DFT results

LaPdZn2 in R3m by r2SCAN+D3(BJ)-ATM → near-Fermi-level density of states (DOS, window half-width ≈ 0.2 eV) 0.645 states/eV per atom, mean Fermi velocity ⟨v$_F$⟩ 4.215 10⁵ m/s
As$_2$Ga$_7$Sb$_5$ in R3m by GGA-PBEsol → G$_{VRH}$ 31.89 GPa, polycrystalline Young's modulus (Hill) 80.20 GPa, c$_{11}$ 101.4 GPa, c$_{12}$ 35.51 GPa, c$_{13}$ 27.70 GPa, c$_{33}$ 111.6 GPa
BaMgSr$_2$ in P4mm, with the lattice vectors of BaSr$_2$Zn by GGA-PBEsol → near-Fermi-level density of states (DOS, window half-width ≈ 0.2 eV) 1.097 states/eV per atom, mean Fermi velocity ⟨v$_F$⟩ 2.396 10⁵ m/s, free-carrier plasma energy averaged over all directions 2.501 eV, free-carrier plasma energy in the ab plane 2.660 eV, c-axis Drude plasma frequency 2.149 eV, direction-averaged ρλ 26.05 10⁻¹⁶ Ω m²
scheelite LaNbO$_4$, -1.5% axial strain in the [001] direction by r²SCAN → static ε$_r$ 17 [observed: unstrained LaNbO4 (phase not stated): static permittivity 19.3 (ceramic, sintered at 1250 C)]
Al$_4$AsNP$_2$ in R3m by r2SCAN0 → computed bandgap 1.5 eV
AgAlZr$_2$ in Pmm2, with the lattice vectors of Zr$_2$AgIn by GGA-PBEsol → mean NN distance 2.968 Å, mean distance d$_{avg}$ of the 12 nearest atoms from the Al site 3.053 Å
PbSnTe2 in R3m, +2.4% uniaxial strain along [1-100] by optB88-vdW → computed min. direct gap 1.065 eV
AgAuCl$_6$ in R$\bar{3}$, (0001) biaxial strain, ε = -1.5% by r²SCAN → E$_{strain}$ 0.789 meV atom⁻¹, mean in-plane stress σ$_∥$ (positive = tensile) -0.369 GPa
Cs$_2$O$_2$S$_2$W in C2/c by LAK (remark: doubtful: it includes the strain energy of another functional's geometry) → E$_f$ -1.9 eV per atom
CoO$_2$Pt in R$\bar{3}$m, applied [0001]–[11$\bar{2}$0] shear of +1.5% by r²SCAN → near-Fermi-level density of states (DOS, window half-width ≈ 0.2 eV) 0.118 states/eV per atom, free-carrier plasma energy averaged over all directions 4.815 eV, direction-averaged ρλ 22.32 10⁻¹⁶ Ω m², E$_{strain}$ 0.618 meV atom⁻¹, shearing stress (τ) 1.292 GPa
AlGeTe in R$\bar{3}$m by PET-OMat-S+D3(BJ) (machine-learned potential) → G$_{VRH}$ 19.20 GPa, polycrystalline Young's modulus (Hill) 47.62 GPa, c$_{11}$ 85.69 GPa, c$_{12}$ 21.85 GPa, c$_{13}$ 9.53 GPa, c$_{33}$ 42.10 GPa
Li3Tl in Fm-3m, +1% biaxial strain in the (111) plane by HISS → near-Fermi-level density of states (DOS, window half-width ≈ 0.2 eV) 0.340 states/eV per atom, mean Fermi velocity ⟨v$_F$⟩ 9.828 10⁵ m/s, E$_{strain}$ 0.696 meV atom⁻¹, mean in-plane stress σ$_∥$ (positive = tensile) 0.624 GPa